{"compound": "reaction Rh(cod)(Cp)* + O* → Rh(cyclo[CH2CH2CHCHCH2CHCHCH])(Cp)* + OH* on Rh(111) precovered with 7.6 O per nm²", "system": "1.57 nm² cell, cod: 1,5-cyclooctadiene", "method": "harmonic transition-state theory on r2SCAN+rVV10//rev-vdW-DF2", "remark": "the same calculation in rev-vdW-DF2 missed its lab check on clean surfaces' barriers; the layer rearranges into a higher form than its reference, and a lower one may exist; the layer has a lower arrangement that the search missed; the search may have missed a lower arrangement of the layer; the slab's lower magnetic state isn't used; may be too fast, as any rise to the separated fragments isn't counted", "log10(k_f/s⁻¹) at 200 °C, per site at unit coverages": 2.8, "log10(k_f/s⁻¹) at 300 °C, per site at unit coverages": 4.7, "log10(k_f/s⁻¹) at 400 °C, per site at unit coverages": 6.1}
{"compound": "CHCCHCHCO(ads) → CHCCHCHC(ads) + O(ads) on the Ir(100) surface", "method": "harmonic transition-state theory on rev-vdW-DF2", "remark": "this method missed its lab check on barriers", "log10 k_fwd (s⁻¹) at 200 °C": 4.5, "log10 k_fwd (s⁻¹) at 300 °C": 6.0, "log10 k_fwd (s⁻¹) at 400 °C": 7.0, "log10 of the reverse rate coefficient in s⁻¹ per surface site at 300 °C, for unit coverages of the reacting species": 7.1}
{"compound": "conversion of adsorbed dicarbonyl(cyclopentadienyl)ethylruthenium to Ru(C2H4)Cp(CO)2* + H* on Ru(10-15) precovered by 8.9 CO per nm²", "system": "periodic surface cell of 1.69 square nanometres", "method": "harmonic transition-state theory on r2SCAN+rVV10//rev-vdW-DF2", "remark": "the same calculation in rev-vdW-DF2 missed its lab check on clean surfaces' barriers; may be too fast, as any rise to the separated fragments isn't counted", "log10 k_fwd (s⁻¹) at 200 °C": 3.6, "log10 k_fwd (s⁻¹) at 300 °C": 5.1, "log10 k_fwd (s⁻¹) at 400 °C": 6.3}
{"compound": "the reaction BH3* → BH2* + H* on Mo(321) precovered with 10.8 F per nm²", "system": "1.11 nm² cell", "method": "harmonic transition-state theory on RPBE//rev-vdW-DF2", "remark": "the layer rearranges into a higher form than its reference, and a lower one may exist", "log10 k_fwd (s⁻¹) at 200 °C": 11.1, "log10 k_fwd (s⁻¹) at 300 °C": 11.4, "log10 k_fwd (s⁻¹) at 400 °C": 11.7}